DFT results

With TASK, we obtain for a neutral Nb-on-Mo antisite defect in NbMoPt2Al4 [Pmm2] (32-site supercell) (remark: doubtful: a reported test of magnetic order or of stability may not show what is said of it) a density of states within about 0.4 eV of the Fermi energy of 0.481 states/eV per atom. Calculations on a Te dopant on a Pb site in tetragonal lead titanate [P4mm] (1-in-8 replacement) with MGGAC yield a net μ_spin per cell of 2.004 μ_B and a maximum spin magnetic moment on a single atom of 0.267 μ_B. Calculations on Ba substituting for K in KNbO3 [Amm2] (1 in 6) with DFT (r2SCAN) yield a substitutional energy of -2.1 eV. With DFT (LDA), we obtain for a neutral O interstitial in KMnF4 [P21/c] (24-atom cell) a calculated max. energy gap near E_F of 0.799 eV and a calculated highest occupied to lowest unoccupied eigenvalue gap of 0.799 eV. Calculations on MnBe5Te6 [Cm] with DFT (r2SCAN) yield a hole effective mass (harmonic mean over directions) of 0.320 mₑ, a G_Hill of 33.09 GPa, a polycrystalline Young's modulus (Hill) of 82.75 GPa, a maximum spin magnetic moment on a single atom of 4.444 μ_B, a formation energy referenced to the F-43m phases of BeTe and MnTe of 22.55 meV per atom and a polycrystalline Poisson's ratio ν (Hill average) of 0.251. With DFT (r2SCAN), we obtain for In substituting for Zn in MgZnSn [Cmc21] (1 in 8) a lattice parameter a of 4.523 Å, a b lattice parameter of 7.824 Å, a unit-cell parameter c of 7.383 Å, an avg. dopant–NN distance (7 neighbors) of 2.964 Å and a per-atom volume change ΔV/V_0 of 3.079 %. With DFT (PBEsol), we obtain for W2RuPt [I4/mmm] a density of states within about 0.2 eV of the Fermi energy of 0.455 states/eV per atom, a ⟨v_F⟩ of 6.859 10⁵ m/s, a G_Hill of 178.4 GPa, a polycrystalline Young's modulus (Hill) of 454.3 GPa, a single-crystal elastic constant C11 of 469.4 GPa and a single-crystal elastic constant C12 of 312.0 GPa. With DFT (r2SCAN), we obtain for the (100) surface of NbRuNiAl [I-4m2] (4.0 Å film) a surface energy per unit area of 2.3 J/m². With DFT (r2SCAN), we obtain for a Be dopant on a Mg site in antifluorite magnesium germanide [Fm-3m] (1-in-32 replacement) a substitutional energy of 1.6 eV. With DFT (LDA), we obtain for La9In3N2 [P-3m1] a density of states within about 0.4 eV of the Fermi energy of 0.840 states/eV per atom. Calculations on a (0001)-oriented Mn2Ga2Si surface [P-3m1] (10.0 Å thick film) with r2SCAN+SOC yield a calculated band-gap energy of 0.0 eV. With DFT (LDA), we obtain for Se substituting for Cl (4-fold site) in RbLiCl2 [Cmcm] (1 in 24) (remark: doubtful: it includes the strain energy of another functional's geometry) a substitutional energy of 3.7 eV. Calculations on FeCuSbAsO6 [R3] with hybrid DFT (HSE06) (remark: doubtful: the cells may be in different spin or electronic states, so their differences needn't come from the stated change) yield a maximum spin magnetic moment on a single atom of 3.573 μ_B. With r2SCAN+D3(BJ), we obtain for a 2D form of VPt4S3Se7 [Cm] (2 monolayers) (remark: doubtful) an electron affinity of 5.2 eV. With DFT (r2SCAN), we obtain for a Ti dopant on a Ca site in calcium fluoride [Pnma] (1-in-8 replacement) a substitutional energy of 3.5 eV. Calculations on HfTi5Rh8In2 [P2/m] with PET-OMAD-S (machine-learned potential) yield a bulk modulus B of 184 GPa. Calculations on a neutral P-on-Ga antisite defect (site 4 of 5) in Ga5AlPSb5 [P1] (24-site supercell) with DFT (r2SCAN) yield an average outward relaxation of the first-neighbor shell around the defect of -0.003 Å and a max. displacement of host atoms of 0.081 Å. Calculations on Ni10AlGaAs2 [I4/mmm] with PBEsol+DMFT yield a maximum PM-phase persistent d-shell moment of 0.044 μ_B, a max. instantaneous d moment of 0.994 μ_B and a quasiparticle mass enhancement factor m*/m_b of 1.355. Calculations on a (10-10)-oriented Na3Sr3Sb2Bi surface [P-62m] (7.1 Å thick film) with PET-OMat-S (machine-learned potential) yield a surface energy per unit area of 0.5 J/m². With DFT (r2SCAN), we obtain for a slab cut parallel to the (010) plane of Rb2NiS2 (slab thickness of about 11 Å, indexed in the ordered cell, S atoms nearest the surface replaced with Te) (remark: doubtful: so small a gap may close between the k-points) a calculated band-gap energy of 0.0 eV. With DFT (PBEsol), we obtain for NaBaSrO6At [F-43m] (remark: doubtful) an ε_∞ (isotropic average) of 3.923 and a polarization-averaged long-wavelength refractive index of 1.981. Calculations on a Si dopant on a Ge site in GeSb4Se4 [P-3m1] (1-in-4 replacement) with hybrid DFT (HSE06) yield a calculated highest occupied to lowest unoccupied eigenvalue gap of 0.034 eV. With DFT (PBEsol), we obtain for a neutral vanadium vacancy (site 1 of 5) in V11Fe [C2/m] (24-site supercell) a density of states within about 0.4 eV of the Fermi energy of 1.350 states/eV per atom. Calculations on a (11-20)-oriented RbKAg2Te2 surface [P-3m1] (9.5 Å thick film) with WC yield an electron affinity of 2.5 eV.